Hf5Rh2In4 [Pbam], r2SCAN structure, axes c < a < b by LAK + Boltzmann transport with a constant mean free path (remark: the same calculation in r2SCAN missed its lab check; the mean Hall coefficient's sign depends on the scattering that is assumed; may not be converged; so anisotropic that a polycrystal's value can lie far from the mean) -> ordinary weak-field Hall coefficient at 295 K (negative if electron-like) (field along a) -4.57 ×10⁻¹⁰ m³/C, ordinary weak-field Hall coefficient at 295 K (negative if electron-like) (field along b) -5.56 ×10⁻¹⁰ m³/C, ordinary weak-field Hall coefficient at 295 K (negative if electron-like) (field along c) -5.26 ×10⁻¹⁰ m³/C, ordinary weak-field Hall coefficient at 295 K (negative if electron-like) (averaged over directions) -5.13 ×10⁻¹⁰ m³/C
orthorhombic CuGe2La [No. 63], r2SCAN structure, axes c < a < b by r²SCAN+SOC + Boltzmann transport with a constant mean free path (remark: the same calculation in r2SCAN missed its lab check; the mean Hall coefficient's sign depends on the scattering that is assumed; so anisotropic that a polycrystal's value can lie far from the mean) -> ordinary weak-field Hall coefficient at 295 K (negative if electron-like) (field along a) -0.264 ×10⁻¹⁰ m³/C, ordinary weak-field Hall coefficient at 295 K (negative if electron-like) (field along b) -1.23 ×10⁻¹⁰ m³/C, ordinary weak-field Hall coefficient at 295 K (negative if electron-like) (field along c) 0.167 ×10⁻¹⁰ m³/C, ordinary weak-field Hall coefficient at 295 K (negative if electron-like) (averaged over directions) -0.443 ×10⁻¹⁰ m³/C
cubic GaNi2Ta [No. 225], r2SCAN structure by PBEsol + Boltzmann transport with a constant mean free path (remark: the same calculation in r2SCAN missed its lab check; the lattice has imaginary phonons at 295 K in one or more functionals) -> ordinary weak-field Hall coefficient at 295 K (negative if electron-like) 2.85 ×10⁻¹⁰ m³/C
La4CoCd [F-43m], r2SCAN structure by HSE06 + Boltzmann transport with a constant mean free path (remark: the same calculation in r2SCAN missed its lab check) -> ordinary weak-field Hall coefficient at 295 K (negative if electron-like) -11.3 ×10⁻¹⁰ m³/C
hexagonal BPt2Y [No. 180], r2SCAN structure by HSE06 + Boltzmann transport with a constant relaxation time (remark: the same calculation in r2SCAN missed its lab check on Hall coefficients for a constant mean free path; the mean Hall coefficient's sign depends on the scattering that is assumed) -> ordinary weak-field Hall coefficient at 295 K (negative if electron-like) (field along a) -28.3 ×10⁻¹⁰ m³/C, ordinary weak-field Hall coefficient at 295 K (negative if electron-like) (field along c) -31.4 ×10⁻¹⁰ m³/C, ordinary weak-field Hall coefficient at 295 K (negative if electron-like) (averaged over directions) -29.4 ×10⁻¹⁰ m³/C
ThCr2Si2-type As2LaPd2, r2SCAN structure by HSE06 + Boltzmann transport with a constant mean free path (remark: the same calculation in r2SCAN missed its lab check) -> ordinary weak-field Hall coefficient at 295 K (negative if electron-like) (field along a) 4.33 ×10⁻¹⁰ m³/C, ordinary weak-field Hall coefficient at 295 K (negative if electron-like) (field along c) 2.90 ×10⁻¹⁰ m³/C, ordinary weak-field Hall coefficient at 295 K (negative if electron-like) (averaged over directions) 3.86 ×10⁻¹⁰ m³/C
alpha-Al2BaGe2, r2SCAN structure, axes b < a < c by r²SCAN + Boltzmann transport with a constant relaxation time (remark: this method missed its lab check on Hall coefficients for a constant mean free path; its Fermi surface is small, so slight doping could change this greatly; the mean Hall coefficient's sign depends on the scattering that is assumed; so anisotropic that a polycrystal's value can lie far from the mean) -> ordinary weak-field Hall coefficient at 295 K (negative if electron-like) (field along a) -14.9 ×10⁻¹⁰ m³/C, ordinary weak-field Hall coefficient at 295 K (negative if electron-like) (field along b) -40.3 ×10⁻¹⁰ m³/C, ordinary weak-field Hall coefficient at 295 K (negative if electron-like) (field along c) -107 ×10⁻¹⁰ m³/C, ordinary weak-field Hall coefficient at 295 K (negative if electron-like) (averaged over directions) -54.1 ×10⁻¹⁰ m³/C
AuBe [P213], r2SCAN structure by PBEsol + Boltzmann transport with a constant relaxation time (remark: the same calculation in r2SCAN missed its lab check on Hall coefficients for a constant mean free path; the mean Hall coefficient's sign depends on the scattering that is assumed) -> ordinary weak-field Hall coefficient at 295 K (negative if electron-like) 0.051 ×10⁻¹⁰ m³/C
orthorhombic Au2P2Pb [No. 63], r2SCAN structure, axes a < c < b by HSE06 + Boltzmann transport with a constant relaxation time (remark: the same calculation in r2SCAN missed its lab check on Hall coefficients for a constant mean free path) -> ordinary weak-field Hall coefficient at 295 K (negative if electron-like) (field along a) 3.76 ×10⁻¹⁰ m³/C, ordinary weak-field Hall coefficient at 295 K (negative if electron-like) (field along b) -1.18 ×10⁻¹⁰ m³/C, ordinary weak-field Hall coefficient at 295 K (negative if electron-like) (field along c) 0.150 ×10⁻¹⁰ m³/C, ordinary weak-field Hall coefficient at 295 K (negative if electron-like) (averaged over directions) 0.909 ×10⁻¹⁰ m³/C
skutterudite As12LaOs4, r2SCAN structure by r²SCAN + Boltzmann transport with a constant relaxation time (remark: this method missed its lab check on Hall coefficients for a constant mean free path) -> ordinary weak-field Hall coefficient at 295 K (negative if electron-like) 15.4 ×10⁻¹⁰ m³/C
orthorhombic NiPdTe [No. 62], r2SCAN structure, axes b < c < a by r²SCAN+SOC + Boltzmann transport with a constant relaxation time (remark: the same calculation in r2SCAN missed its lab check on Hall coefficients for a constant mean free path) -> ordinary weak-field Hall coefficient at 295 K (negative if electron-like) (field along a) 0.338 ×10⁻¹⁰ m³/C, ordinary weak-field Hall coefficient at 295 K (negative if electron-like) (field along b) -3.82 ×10⁻¹⁰ m³/C, ordinary weak-field Hall coefficient at 295 K (negative if electron-like) (field along c) 4.95 ×10⁻¹⁰ m³/C, ordinary weak-field Hall coefficient at 295 K (negative if electron-like) (averaged over directions) 0.491 ×10⁻¹⁰ m³/C
tetragonal AgSb2Y [No. 129], r2SCAN structure by HSE06 + Boltzmann transport with a constant mean free path (remark: the same calculation in r2SCAN missed its lab check; a component's sign depends on the scattering that is assumed; may not be converged; so anisotropic that a polycrystal's value can lie far from the mean) -> ordinary weak-field Hall coefficient at 295 K (negative if electron-like) (field along a) -7.41 ×10⁻¹⁰ m³/C, ordinary weak-field Hall coefficient at 295 K (negative if electron-like) (field along c) 0.831 ×10⁻¹⁰ m³/C, ordinary weak-field Hall coefficient at 295 K (negative if electron-like) (averaged over directions) -4.66 ×10⁻¹⁰ m³/C
tetragonal B4LaOs4 [No. 86], r2SCAN structure by r²SCAN+SOC + Boltzmann transport with a constant relaxation time (remark: the same calculation in r2SCAN missed its lab check on Hall coefficients for a constant mean free path) -> ordinary weak-field Hall coefficient at 295 K (negative if electron-like) (field along a) 4.35 ×10⁻¹⁰ m³/C, ordinary weak-field Hall coefficient at 295 K (negative if electron-like) (field along c) 1.48 ×10⁻¹⁰ m³/C, ordinary weak-field Hall coefficient at 295 K (negative if electron-like) (averaged over directions) 3.39 ×10⁻¹⁰ m³/C
hexagonal NaSb3Zn4 [No. 194], r2SCAN structure by r²SCAN + Boltzmann transport with a constant relaxation time (remark: this method missed its lab check on Hall coefficients for a constant mean free path; its Fermi surface is small, so slight doping could change this greatly; it has a gap, or nearly one, in some functional, so may be no metal; the mean Hall coefficient's sign depends on the scattering that is assumed; may not be converged; so anisotropic that a polycrystal's value can lie far from the mean) -> ordinary weak-field Hall coefficient at 295 K (negative if electron-like) (field along a) 102 ×10⁻¹⁰ m³/C, ordinary weak-field Hall coefficient at 295 K (negative if electron-like) (field along c) -560 ×10⁻¹⁰ m³/C, ordinary weak-field Hall coefficient at 295 K (negative if electron-like) (averaged over directions) -119 ×10⁻¹⁰ m³/C
full-Heusler Ni2SnZr, r2SCAN structure by LAK + Boltzmann transport with a constant relaxation time (remark: the same calculation in r2SCAN missed its lab check on Hall coefficients for a constant mean free path) -> ordinary weak-field Hall coefficient at 295 K (negative if electron-like) 2.07 ×10⁻¹⁰ m³/C
WGe2 [Pnma], r2SCAN structure, axes b < a < c by LAK + Boltzmann transport with a constant relaxation time (remark: the same calculation in r2SCAN missed its lab check on Hall coefficients for a constant mean free path; a component's sign depends on the scattering that is assumed) -> ordinary weak-field Hall coefficient at 295 K (negative if electron-like) (field along a) -3.16 ×10⁻¹⁰ m³/C, ordinary weak-field Hall coefficient at 295 K (negative if electron-like) (field along b) -76.1 ×10⁻¹⁰ m³/C, ordinary weak-field Hall coefficient at 295 K (negative if electron-like) (field along c) -54.2 ×10⁻¹⁰ m³/C, ordinary weak-field Hall coefficient at 295 K (negative if electron-like) (averaged over directions) -44.5 ×10⁻¹⁰ m³/C
trigonal Cu2P2Zr [No. 164], r2SCAN structure by LAK + Boltzmann transport with a constant mean free path (remark: the same calculation in r2SCAN missed its lab check; the mean Hall coefficient's sign depends on the scattering that is assumed) -> ordinary weak-field Hall coefficient at 295 K (negative if electron-like) (field along a) -9.21 ×10⁻¹⁰ m³/C, ordinary weak-field Hall coefficient at 295 K (negative if electron-like) (field along c) 13.2 ×10⁻¹⁰ m³/C, ordinary weak-field Hall coefficient at 295 K (negative if electron-like) (averaged over directions) -1.73 ×10⁻¹⁰ m³/C
cubic GaIrLi2 [No. 216], r2SCAN structure by r²SCAN+SOC + Boltzmann transport with a constant mean free path (remark: the same calculation in r2SCAN missed its lab check; the mean Hall coefficient's sign depends on the scattering that is assumed) -> ordinary weak-field Hall coefficient at 295 K (negative if electron-like) -0.663 ×10⁻¹⁰ m³/C
B2 InY by r²SCAN + Boltzmann transport with electron-phonon scattering (remark: this method missed its lab check on Hall coefficients for a constant mean free path) -> ordinary weak-field Hall coefficient at 295 K (negative if electron-like) -7.94 ×10⁻¹⁰ m³/C, phonon-limited Hall mobility at 295 K 28 cm²/(V s)
orthorhombic GeMoZr [No. 62], r2SCAN structure, axes b < a < c by PBEsol + Boltzmann transport with a constant relaxation time (remark: the same calculation in r2SCAN missed its lab check on Hall coefficients for a constant mean free path; a component's sign depends on the scattering that is assumed) -> ordinary weak-field Hall coefficient at 295 K (negative if electron-like) (field along a) -0.596 ×10⁻¹⁰ m³/C, ordinary weak-field Hall coefficient at 295 K (negative if electron-like) (field along b) -5.05 ×10⁻¹⁰ m³/C, ordinary weak-field Hall coefficient at 295 K (negative if electron-like) (field along c) -1.13 ×10⁻¹⁰ m³/C, ordinary weak-field Hall coefficient at 295 K (negative if electron-like) (averaged over directions) -2.26 ×10⁻¹⁰ m³/C
Ba2Bi3 [Immm], r2SCAN structure, axes a < b < c by HSE06 + Boltzmann transport with a constant relaxation time (remark: the same calculation in r2SCAN missed its lab check on Hall coefficients for a constant mean free path; without dispersion, so weakly bound layers or chains may lie too far apart; a component's sign depends on the scattering that is assumed; so anisotropic that a polycrystal's value can lie far from the mean) -> ordinary weak-field Hall coefficient at 295 K (negative if electron-like) (field along a) -2.98 ×10⁻¹⁰ m³/C, ordinary weak-field Hall coefficient at 295 K (negative if electron-like) (field along b) 7.32 ×10⁻¹⁰ m³/C, ordinary weak-field Hall coefficient at 295 K (negative if electron-like) (field along c) 4.39 ×10⁻¹⁰ m³/C, ordinary weak-field Hall coefficient at 295 K (negative if electron-like) (averaged over directions) 2.91 ×10⁻¹⁰ m³/C
Sr2N [R-3m], r2SCAN structure by HSE06 + Boltzmann transport with a constant mean free path (remark: the same calculation in r2SCAN missed its lab check; without dispersion, so weakly bound layers or chains may lie too far apart; so anisotropic that a polycrystal's value can lie far from the mean) -> ordinary weak-field Hall coefficient at 295 K (negative if electron-like) (field along a) -3.13 ×10⁻¹⁰ m³/C, ordinary weak-field Hall coefficient at 295 K (negative if electron-like) (field along c) -5.47 ×10⁻¹⁰ m³/C, ordinary weak-field Hall coefficient at 295 K (negative if electron-like) (averaged over directions) -3.91 ×10⁻¹⁰ m³/C
tetragonal AgLi [No. 141], r2SCAN structure by HSE06 + Boltzmann transport with a constant relaxation time (remark: the same calculation in r2SCAN missed its lab check on Hall coefficients for a constant mean free path; the lattice has imaginary phonons at 295 K in one or more functionals; the mean Hall coefficient's sign depends on the scattering that is assumed) -> ordinary weak-field Hall coefficient at 295 K (negative if electron-like) (field along a) 0.016 ×10⁻¹⁰ m³/C, ordinary weak-field Hall coefficient at 295 K (negative if electron-like) (field along c) 0.021 ×10⁻¹⁰ m³/C, ordinary weak-field Hall coefficient at 295 K (negative if electron-like) (averaged over directions) 0.017 ×10⁻¹⁰ m³/C
LaRhAs [I41md], r2SCAN structure by r²SCAN + Boltzmann transport with a constant mean free path (remark: this method missed its lab check; a component's sign depends on the scattering that is assumed) -> ordinary weak-field Hall coefficient at 295 K (negative if electron-like) (field along a) 4.38 ×10⁻¹⁰ m³/C, ordinary weak-field Hall coefficient at 295 K (negative if electron-like) (field along c) 0.334 ×10⁻¹⁰ m³/C, ordinary weak-field Hall coefficient at 295 K (negative if electron-like) (averaged over directions) 3.03 ×10⁻¹⁰ m³/C
YCuAl [P-62m], r2SCAN structure by LAK + Boltzmann transport with a constant mean free path (remark: the same calculation in r2SCAN missed its lab check) -> ordinary weak-field Hall coefficient at 295 K (negative if electron-like) (field along a) 1.27 ×10⁻¹⁰ m³/C, ordinary weak-field Hall coefficient at 295 K (negative if electron-like) (field along c) 1.59 ×10⁻¹⁰ m³/C, ordinary weak-field Hall coefficient at 295 K (negative if electron-like) (averaged over directions) 1.38 ×10⁻¹⁰ m³/C
cubic InLi2Pt [No. 216], r2SCAN structure by r²SCAN + Boltzmann transport with a constant mean free path (remark: this method missed its lab check; the mean Hall coefficient's sign depends on the scattering that is assumed; the bands' parts of the mean Hall coefficient nearly cancel, so unequal scattering could change even its sign) -> ordinary weak-field Hall coefficient at 295 K (negative if electron-like) -0.208 ×10⁻¹⁰ m³/C
tetragonal titanium dodecaberyllide, r2SCAN structure by LAK + Boltzmann transport with a constant mean free path (remark: the same calculation in r2SCAN missed its lab check; so anisotropic that a polycrystal's value can lie far from the mean) -> ordinary weak-field Hall coefficient at 295 K (negative if electron-like) (field along a) 1.38 ×10⁻¹⁰ m³/C, ordinary weak-field Hall coefficient at 295 K (negative if electron-like) (field along c) 6.09 ×10⁻¹⁰ m³/C, ordinary weak-field Hall coefficient at 295 K (negative if electron-like) (averaged over directions) 2.95 ×10⁻¹⁰ m³/C
HfAu3 [Pmmn], r2SCAN structure, axes a < c < b by HSE06 + Boltzmann transport with a constant relaxation time (remark: the same calculation in r2SCAN missed its lab check on Hall coefficients for a constant mean free path; a component's sign depends on the scattering that is assumed; so anisotropic that a polycrystal's value can lie far from the mean) -> ordinary weak-field Hall coefficient at 295 K (negative if electron-like) (field along a) -3.72 ×10⁻¹⁰ m³/C, ordinary weak-field Hall coefficient at 295 K (negative if electron-like) (field along b) -0.759 ×10⁻¹⁰ m³/C, ordinary weak-field Hall coefficient at 295 K (negative if electron-like) (field along c) -1.05 ×10⁻¹⁰ m³/C, ordinary weak-field Hall coefficient at 295 K (negative if electron-like) (averaged over directions) -1.84 ×10⁻¹⁰ m³/C
orthorhombic AuIn2Na [No. 63], r2SCAN structure, axes a < c < b by r²SCAN+SOC + Boltzmann transport with a constant relaxation time (remark: the same calculation in r2SCAN missed its lab check on Hall coefficients for a constant mean free path; the mean Hall coefficient's sign depends on the scattering that is assumed) -> ordinary weak-field Hall coefficient at 295 K (negative if electron-like) (field along a) -2.11 ×10⁻¹⁰ m³/C, ordinary weak-field Hall coefficient at 295 K (negative if electron-like) (field along b) 0.329 ×10⁻¹⁰ m³/C, ordinary weak-field Hall coefficient at 295 K (negative if electron-like) (field along c) 1.69 ×10⁻¹⁰ m³/C, ordinary weak-field Hall coefficient at 295 K (negative if electron-like) (averaged over directions) -0.028 ×10⁻¹⁰ m³/C
antiperovskite CSc3Sn, r2SCAN structure by LAK + Boltzmann transport with a constant relaxation time (remark: the same calculation in r2SCAN missed its lab check on Hall coefficients for a constant mean free path) -> ordinary weak-field Hall coefficient at 295 K (negative if electron-like) -3.84 ×10⁻¹⁰ m³/C
orthorhombic GaLu6Ni2 [No. 71], r2SCAN structure, axes a < b < c by r²SCAN+SOC + Boltzmann transport with a constant mean free path (remark: the same calculation in r2SCAN missed its lab check; a component's sign depends on the scattering that is assumed) -> ordinary weak-field Hall coefficient at 295 K (negative if electron-like) (field along a) -4.59 ×10⁻¹⁰ m³/C, ordinary weak-field Hall coefficient at 295 K (negative if electron-like) (field along b) 16.9 ×10⁻¹⁰ m³/C, ordinary weak-field Hall coefficient at 295 K (negative if electron-like) (field along c) -1.25 ×10⁻¹⁰ m³/C, ordinary weak-field Hall coefficient at 295 K (negative if electron-like) (averaged over directions) 3.69 ×10⁻¹⁰ m³/C
orthorhombic RhSb [No. 62], r2SCAN structure, axes b < a < c by r²SCAN + Boltzmann transport with a constant mean free path (remark: this method missed its lab check; the mean Hall coefficient's sign depends on the scattering that is assumed; the bands' parts of the mean Hall coefficient nearly cancel, so unequal scattering could change even its sign) -> ordinary weak-field Hall coefficient at 295 K (negative if electron-like) (field along a) 0.876 ×10⁻¹⁰ m³/C, ordinary weak-field Hall coefficient at 295 K (negative if electron-like) (field along b) -4.36 ×10⁻¹⁰ m³/C, ordinary weak-field Hall coefficient at 295 K (negative if electron-like) (field along c) 0.293 ×10⁻¹⁰ m³/C, ordinary weak-field Hall coefficient at 295 K (negative if electron-like) (averaged over directions) -1.06 ×10⁻¹⁰ m³/C